1. the gas-phase dissociative electron attachment e⁻ + CF3COF → CF3 + FCO⁻ (much stretched), parent molecule: trifluoroacetyl fluoride: r²SCAN-D4//ωB97X-D3(BJ) (remark: not checked against measurements) thermochemical reaction threshold ΔE(0 K) 1.46 eV
2. an isolated pair of neutral He and Lu atoms, lowest electronic state found, relative to the separate atoms: scalar-relativistic CCSD(T) (remark: not checked against measurements; less sure, as one determinant describes the pair poorly) pair potential V(r) at r = 1.8 Å 1.062 eV, pair potential V(r) at r = 2 Å 0.630 eV, pair potential V(r) at r = 2.2 Å 0.433 eV, pair potential V(r) at r = 2.4 Å 0.317 eV, pair potential V(r) at r = 2.6 Å 0.236 eV, pair potential V(r) at r = 2.8 Å 0.175 eV
3. an adatom of C on free-standing monolayer 2H-MoSe2: rev-vdW-DF2 (remark: a further charge may be stable) q at EF = E_VBM + Eg/2 0.00 e
4. gaseous GaMe3(PH3)⁺, doublet, cation of: trimethyl(phosphine)gallium: ωB97X-D3(BJ) max. bond angle C-Ga-P 106 degrees
5. gas-phase reaction PdCp(allyl) + NH3 → Pd(allyl)(NH2) + CpH: ωB97M(2)//PBE0-D3(BJ) (remark: not checked against measurements) ΔH_rxn at 298 K 147.4 kJ mol⁻¹
6. amorphous SiO2 surface with an OH density of 4.1 nm⁻², reaction O-H* + Ru(EtCp)(dmpd) → O-Ru(EtCp)* + Hdmpd (Ru(EtCp)(dmpd) = (2,4-dimethylpentadienyl)(ethylcyclopentadienyl)ruthenium) at a full inhibitor layer of bis(dimethylamino)dimethylsilane (bound by SiMe2(NMe2)2 + H* → SiC4H12N* + C2H7N; 2.1 per nm²), less one molecule per cell,, 10 Pa gas pressure, 1.45 nm² cell: transition-state theory on rev-vdW-DF2//r²SCAN+rVV10 (remark: not checked against measurements; from a constrained structure, not a true saddle; one patch of a glass that a learned potential made; the reference layer relaxed to a lower form; the slab has a lower form; with estimated vibrations) log10 of the net turnover frequency in s⁻¹ at 150 °C, neglecting competing reactions -9.6, log10 of the net turnover frequency in s⁻¹ at 250 °C, neglecting competing reactions -6.8, log10 of the net turnover frequency in s⁻¹ at 350 °C, neglecting competing reactions -5.2
7. dissociation of adsorbed Al(CH3CH(CH2)CH3)(CH2CHCH2) into adsorbed Al(CH2CHCH2) and adsorbed CH3CH(CH2)CH3 on Al/Ni-terminated NiAl(110): r²SCAN+rVV10//rev-vdW-DF2 (remark: the same calculation in rev-vdW-DF2 missed its lab check) activation barrier relative to the adsorbed reactant 0.62 eV
8. H/Si(110) (1 H on each first-layer Si), reaction Si-H* + SiHCl3 → Si-Cl* + SiH2Cl2, 10 Pa gas pressure, 1.25 nm² cell: transition-state theory on HSE06-D3(BJ)//r²SCAN+rVV10 (remark: not checked against measurements) log10[k_des(product) (s⁻¹)] at 250 °C 12.8
9. Σ65 (740)[001] symmetric tilt grain boundary in fcc Ir: PBEsol + Landauer transport (remark: the same calculation in r2SCAN missed its lab check) ASR (area-specific resistance) 0.538 fΩ m², mean electron reflection probability 52.6 %, Landauer G/A 0.9785 ×10¹⁵ S/m²
10. S substituting for Si at the coincidence interface of B20 CoSi(001) with Ta-terminated WC-type TaN(0001), substitution at the most open Si site, coverage one solute per 1.54 nm², 8 and 21 surface cells matched, relative rotation 0°, TaN strained -0.5% and -1.5%: r2SCAN meta-GGA (remark: not checked against measurements; an idealized interface, with no sites tried inside the TaN; the host has moments that may be an artifact; the interface was relaxed in a higher electronic state) segregation energy from substitutional solution in the CoSi bulk (negative when the solute is bound) -1.16 eV
11. MoSCl4⁻(g) → MoSCl3(g) + Cl⁻(g): ωB97M-V//ωB97X-D3(BJ) (remark: not checked against measurements) fragmentation energy at 0 K 2.68 eV
12. CsCl-type NiAl(110) / 4 atomic planes of hcp Ru(0001) / CsCl-type NiAl(110) junction, listed bottom to top, 7:13:7 surface-cell match, strain ≤ 1.4%, close-packed rows parallel: r2SCAN meta-GGA (remark: an idealized interface) interlayer spacing (between the lower NiAl and the Ru) 2.19 Å, shortest Al–Ru bond length across the NiAl(bottom)/Ru interface 2.54 Å, shortest Ni–Ru bond length across the NiAl(bottom)/Ru interface 2.55 Å